Simulation summary

Compound	Space group	Case	Method	Remark	Result
aluminum (Al)	Fm-3m, No. 225	freestanding 0.69-nm-thick (111)-oriented thin film, 3 atomic layers, with 7.3 N atoms/nm² adsorbed in an ordered layer on the top face	RPBE on rescaled r2SCAN geometries	-	density of states at the Fermi level (per atom of the conductor) 0.392 states/(eV atom)
amorphous TiO2 film surface with an areal OH density of 4.1/nm²	-	tris(acetylacetonato)ruthenium adsorbed, 1.46 nm² cell, gas at 10 Pa	transition-state theory on r2SCAN+rVV10	not checked against measurements; a lower, reacted state exists; one patch of a glass that a learned potential made	log10 of the equilibrium fractional coverage by the intact molecule, ignoring reactions (250 °C) -2.9
Mo	Im-3m	Mn migration by the vacancy mechanism, path: the lowest for long-range travel, on Mo's site, paired with a vacancy of Mo	PBEsol	-	migration barrier 1.14 eV
the reaction NH2* + O* → NH* + OH* on Al-terminated Al3Ti(110)	-	-	harmonic transition-state theory on RPBE//rev-vdW-DF2	-	log10 of the forward rate constant in s⁻¹ (200 °C, per site at unit coverages) 4.0; log10 of the forward rate constant in s⁻¹ (300 °C, per site at unit coverages) 5.5; log10 of the forward rate constant in s⁻¹ (400 °C, per site at unit coverages) 6.6; log10 of the backward rate constant in s⁻¹ (300 °C, per site at unit coverages) 9.9
amorphous SiO2 film surface with an areal OH density of 4.1/nm²	-	reaction [C2H3O2]* + Mo(cht)(CO)3 → [C2H3O2]Mo(cht)(CO)2* + CO (Mo(cht)(CO)3 = tricarbonyl(cycloheptatriene)molybdenum) at a full inhibitor layer of acetic acid (bound by AcOH + OH* → C2H3O2* + H2O; 3.4 per nm²), 1.45 nm² cell, gas at 10 Pa	transition-state theory on rev-vdW-DF2//r2SCAN+rVV10	not checked against measurements; an unconfirmed saddle; one patch of a glass that a learned potential made; the slab has a lower form; with estimated vibrations	log10 of the net rate per site in s⁻¹, ignoring competing reactions (150 °C) -12.3; log10 of the net rate per site in s⁻¹, ignoring competing reactions (250 °C) -10.1; log10 of the net rate per site in s⁻¹, ignoring competing reactions (350 °C) -8.6
the bcc Ta(110) / CsCl-type NiAl(110) junction	-	listed from the bottom up, matched at 6:4 surface cells, each crystal's close-packed rows turned from the last one's by 16°	r²SCAN	this method missed its lab check; an idealized interface	work of adhesion (between the lower Ta and the upper NiAl) 3.87 J/m²
β-Si3N4(0001) with a mixed termination of 6.0 OH nm⁻² and 6.0 NH nm⁻²	-	etch step (*N)2SiF2 + HF(g) + NH3(g) → (*N)SiF3 + *NH + NH3(g) (HF breaking the Si-N back bond, with NH3 as the proton's relay; once the site has reacted with 1 HF; the site also has a dative bond to *NH2), 1.50 nm² cell	HSE06-D3(BJ)//r2SCAN+rVV10	not checked against measurements; the surface is metastable, as it has a lower form	reaction energy (from the separated reactants to the separated products) -0.68 eV; reaction energy (from the separated reactants to the adsorbed products, before desorption) -1.30 eV
gas-phase dissociative electron attachment e⁻ + InMe2(dmae) → InMe(dmae)⁻ + CH3	-	dmae: 2-dimethylaminoethoxo	B2GP-PLYP-D3(BJ)//ωB97X-D3(BJ)	not checked against measurements	thermochemical threshold energy at 0 K 1.43 eV